1. amorphous InGaZnO4 with 6.9 OH per nm², Ti atom (in C6H14O2Ti; bonded to 2 O, and to 2 O of the surface) of the adsorbed product of the step O-H* + O-Ti(OiPr)3* → (O)2Ti(OiPr)2* + iPrOH (earlier: Ti(OiPr)4 binds at O-H and loses OiPr as iPrOH), coverage 0.86 per nm²: r2SCAN+rVV10 (remark: one small patch, and a learned potential made the glass; the surface is metastable, as it has a lower form; the product may have lower forms) shortest Ti–O bond length 1.81 Å, maximum Ti–O bond length 1.85 Å, distance from Ti to the nearest surface O atom 1.79 Å, maximum bond length r_max(Ti–O_surf) 1.81 Å, height h above the top non-H atom of the adsorbate-free slab 0.6 Å
2. a-Si:H with C_H = 10 at.% (simulation cell: H12Si108), reaction Si-Si + CH3OH → Si-OCH3 + H-Si of one molecule with one Si-Si bond, lowest of all such bonds tested: PBE0-D3(BJ) on r2SCAN+rVV10 geometries (remark: the same calculation in r2SCAN+rVV10 missed its lab check on reaction energies; a learned potential made the glass; some cells of the glass have a lower form; includes a settling of the glass itself) reaction energy ΔE referenced to the isolated molecule and the bare glass, negative if favorable -2.01 eV
3. reaction Ru(C6H6)(chd)* → Ru(cyclo[CCHCHCHCHCH])(chd)* + H* on Al-terminated RuAl(100) precovered with 1.2 chd per nm², 1.61 nm² cell, chd: 1,3-cyclohexadiene: harmonic transition-state theory on rev-vdW-DF2 (remark: this method missed its lab check on clean surfaces' barriers; the barrier may be too low, as DFT didn't follow the whole path; may be too fast, as any rise to the separated fragments isn't counted) base-10 logarithm of the forward reaction rate constant in s⁻¹ at 200 °C 6.2, base-10 logarithm of the forward reaction rate constant in s⁻¹ at 300 °C 7.1, base-10 logarithm of the forward reaction rate constant in s⁻¹ at 400 °C 7.8
4. amorphous 10:1:1 indium-gallium-zinc oxide, 14 non-hydroxyl O atoms (those within 4 Å of the defect) at interstitial H (charge +1; as a hydroxyl; nearest metals In at 2.6 Å, In at 2.6 Å, Zn at 2.7 Å, In at 2.8 Å and In at 3.3 Å): r2SCAN (remark: not checked against measurements; a learned potential made the glass; without the cell's charged background, about 0.2 eV higher per unit of positive charge) average defect-induced change in the initial-state O 1s binding energy of the same atoms 0.07 eV
5. amorphous 1:3:6 indium-gallium-zinc oxide, Zn atom (bonded to 4 O at 1.93 to 2.00 Å), defect-free, melt-quenched sample 7: r2SCAN with semicore states (remark: such values missed their lab check; a learned potential made the glass) zinc-67 quadrupolar coupling C_Q -14.5 MHz
6. hydroxylated (101) face of α-cristobalite SiO2 with 4.9 OH nm⁻² present as single silanols, band of the bend of OH bonded to Si (mixed with the motion of the slab's own bonds; 2 modes per cell) at the reacting site after the step O-MoCl4* + BEt3 → O-MoEtCl3* + BEt2Cl (earlier: MoCl5 binds at O-H and loses Cl as HCl), cell area 1.6 nm²: r2SCAN+rVV10 (remark: such values missed their lab check in r2SCAN+rVV10; the product may have lower forms; less sure, as it couples to atoms that were held) position of the band's lowest-lying mode in the harmonic approximation 830 cm⁻¹, maximum harmonic wavenumber among the band's modes 854 cm⁻¹
7. ZrSi2 (space group Cmcm), free-standing 0.42 nm diameter [100] nanowire, 3 atoms per repeat, as ZrSi2: PBEsol on rescaled r2SCAN geometries (remark: not checked against measurements) energy per atom relative to the bulk crystal at 0 K 2.361 eV/atom, energy relative to bulk, normalised to the nominal surface area (T = 0 K) 2.39 J m⁻²
8. amorphous HfO2 surface at a coverage of 6.7 OH per nm², C atom (bonded to 3 H and C; the higher in binding energy of 2 such) of intact adsorbed iPrOH, at a coverage of 0.84/nm²: PBEsol ΔSCF on r2SCAN+rVV10 geometries (remark: not checked against measurements; one small patch, and a learned potential made the glass) core-level C 1s binding-energy shift (relative to C bonded to 3 H and C in gaseous iPrOH, 1.52 Å from its heavy neighbour) -0.96 eV
9. chd adsorbed on Mo(110) precovered with 10.7 O per nm², 1.12 nm² cell, chd: 1,3-cyclohexadiene: rev-vdW-DF2 (remark: the layer rearranges into a higher form than its reference, and a lower one may exist; the layer has a lower arrangement that the search missed) shortest C–Mo bond length between adsorbate and surface 2.28 Å, longest C–C bond in the adsorbed species 1.54 Å
10. AlH3(N(CH3)3) adsorbed on Al-terminated θ-CuAl2(001) precovered with 2.2 hfac per nm², 1.83 nm² cell, hfac: hexafluoroacetylacetonate: r2SCAN+rVV10//rev-vdW-DF2 (remark: the same calculation in rev-vdW-DF2 missed its lab check on clean surfaces; the surface itself rearranges; the layer rearranges into a lower form than its reference; the layer has a lower arrangement that the search missed; the search may have missed a lower arrangement of the layer) adsorption energy (negative values indicate binding) -2.47 eV
11. amorphous 2:1:3 indium-gallium-zinc oxide, O atom (bonded to 1 In and 2 Zn at 1.90 to 2.12 Å), defect-free, melt-quenched sample 6: LAK on r2SCAN geometries (remark: such values missed their lab check; a learned potential made the glass) ¹⁷O NMR quadrupolar coupling parameter C_Q 3.54 MHz
12. hydroxylated α-Al2O3(0001), with 15.3 bridging OH per nm², reaction O-SiH(NMe2)2* + H2O → O-SiH(NMe2)(OH)* + HNMe2 (co-reactant's ligand exchange; following O-H* + SiH(NMe2)3 → O-SiH(NMe2)2* + HNMe2; the grafted Si is bonded to one O of the surface), 1.37 nm² cell: HSE06-D3(BJ)//r2SCAN+rVV10 (remark: r2SCAN+rVV10 missed its lab check on barriers; a higher saddle may lie on the way) intrinsic activation energy (adsorbed state to transition state) 2.01 eV, ΔE_TS (vs. separated reactants) 1.35 eV, reverse barrier from the adsorbed products 2.65 eV